DFT results

BaRh2Bi2 (space group I4/mmm) by GGA-PBEsol → N(E) within ~0.2 eV of EF 0.764 states/eV per atom
PtCs4O4 (space group C2/m), biaxial ε∥ = +1.5%, (001) plane by BLYP → N(E) within ~0.2 eV of EF 1.373 states/eV per atom
TiSi3TaC5 (space group P3m1) by LAK → N(E) within ~0.2 eV of EF 0.275 states/eV per atom
Ca3ScAu4 (space group P4/mmm) by r²SCAN-L → N(E) within ~0.2 eV of EF 0.732 states/eV per atom
PdZr2Si2 (space group Immm), at 1.5 GPa by optB88-vdW → N(E) within ~0.2 eV of EF 0.670 states/eV per atom
HgZn5Sc2 (space group Amm2), keeping the Sc2Zn5In lattice by r²SCAN → N(E) within ~0.2 eV of EF 0.461 states/eV per atom
Mo4W3 (space group I4/mmm) by r²SCAN (remark: doubtful) → N(E) within ~0.2 eV of EF 0.458 states/eV per atom
Co2Ni3Ru (space group P3m1) by r²SCAN → N(E) within ~0.2 eV of EF 1.168 states/eV per atom, electron spin polarization in an energy window around EF -45.11 %, maximum atom-resolved spin moment 1.924 μB
Cu3Sr2O5 (space group Cmmm), ε_[100] = +1.6%, uniaxial by BEEF-vdW → N(E) within ~0.2 eV of EF 0.326 states/eV per atom
CaNiN (calcium nickel nitride) (space group P4/mmm), ε_[001] = -1.6%, uniaxial by GGA-PBEsol → N(E) within ~0.2 eV of EF 0.458 states/eV per atom, Fermi-surface average of vF 4.879 10⁵ m/s, energy relative to the unstrained structure 6.192 meV/atom, σ (uniaxial, tension positive) -8.858 GPa
Ni2TaZrSi4 (space group P4mm) by revTPSS → N(E) within ~0.2 eV of EF 0.570 states/eV per atom, electron spin polarization in an energy window around EF -3.79 %, maximum atom-resolved spin moment 0.286 μB
PbHgCu2S2Te2 (space group Fmm2) by HSE → N(E) within ~0.2 eV of EF 0.126 states/eV per atom
Zr2S (space group P63/mmc) by r²SCAN-L → N(E) within ~0.2 eV of EF 0.424 states/eV per atom
Ta4C3P (space group R-3m) by r²SCAN+SOC → N(E) within ~0.2 eV of EF 0.361 states/eV per atom
NbSe2 (niobium(IV) selenide) (space group Fmm2) by HSE06+D3(BJ) → N(E) within ~0.2 eV of EF 0.691 states/eV per atom, Fermi-surface average of vF 3.329 10⁵ m/s
V3CP (space group Cmcm), -0.5% biaxial strain in the (001) plane by r²SCAN → N(E) within ~0.2 eV of EF 0.687 states/eV per atom, energy relative to the unstrained structure 0.609 meV/atom, average of the two in-plane principal stresses (tension taken as positive) -1.877 GPa
Mn8Ge (space group I4/mmm), biaxial ε∥ = +1.6%, (001) plane by HSEsol → N(E) within ~0.2 eV of EF 0.530 states/eV per atom, energy relative to the unstrained structure 5.614 meV/atom, average of the two in-plane principal stresses (tension taken as positive) 4.897 GPa
AlScSi2 (space group P-3m1) by HSE (remark: doubtful: the k-mesh, or the interpolation on it, may be too coarse) → N(E) within ~0.2 eV of EF 0.196 states/eV per atom
BiTaMg (space group P4/nmm), keeping the MgHfBi lattice by LDA → N(E) within ~0.2 eV of EF 0.814 states/eV per atom
SnNbHf2 (space group Cmcm) by LDA → N(E) within ~0.2 eV of EF 0.810 states/eV per atom
NiAl3Zr2 (space group R-3m), keeping the Zr2Fe3Ni lattice by HSE → N(E) within ~0.2 eV of EF 0.624 states/eV per atom
SnHf4C2As (space group P-6m2) by LDA → N(E) within ~0.2 eV of EF 0.253 states/eV per atom
Mg2Hf2C (space group R-3m) by r²SCAN → N(E) within ~0.2 eV of EF 0.372 states/eV per atom
Al3Co4Ti (space group P4/mmm), (110)-plane biaxial strain: +2.4%, cell clamped out of plane by GGA-PBEsol (remark: doubtful: the average over energy may be far from the value at the Fermi level itself, and can even change the other way) → N(E) within ~0.2 eV of EF 0.621 states/eV per atom
AuIr3Y4 (space group P4/mmm), at 1.5 GPa by r²SCAN-L (remark: doubtful) → N(E) within ~0.2 eV of EF 0.453 states/eV per atom
Ga2Zr5C3 (space group R-3m) by optB86b-vdW → N(E) within ~0.2 eV of EF 0.314 states/eV per atom
NiErAs (space group F-43m) by LDA → N(E) within ~0.2 eV of EF 3.517 states/eV per atom, Fermi-surface average of vF 0.437 10⁵ m/s, electron spin polarization in an energy window around EF -94.59 %, maximum atom-resolved spin moment 2.619 μB
CoIrLu2 (space group P4/mmm), at 5 GPa by GGA-PBEsol (remark: doubtful: the k-mesh, or the interpolation on it, may be too coarse) → N(E) within ~0.2 eV of EF 0.403 states/eV per atom
In3As2Sb (space group P-3m1), ε_[0001] = +2.4%, uniaxial by GGA-PBEsol → N(E) within ~0.2 eV of EF 0.480 states/eV per atom, energy relative to the unstrained structure 2.107 meV/atom, σ (uniaxial, tension positive) 1.196 GPa
Pt2Co2Rh (space group C2/m) by PBEsol+SOC → N(E) within ~0.2 eV of EF 1.275 states/eV per atom, maximum atom-resolved spin moment 1.870 μB, largest orbital moment magnitude on any atom 0.072 μB
AlNiTi6 (space group Pm-3), (001)-plane biaxial strain: +1%, cell clamped out of plane by optPBE-vdW → N(E) within ~0.2 eV of EF 1.468 states/eV per atom, energy relative to the unstrained structure 2.054 meV/atom, average of the two in-plane principal stresses (tension taken as positive) 2.569 GPa
Ga3Co4Cr (space group P4/mmm) by HSE → N(E) within ~0.2 eV of EF 0.326 states/eV per atom, electron spin polarization in an energy window around EF -13.14 %, maximum atom-resolved spin moment 1.975 μB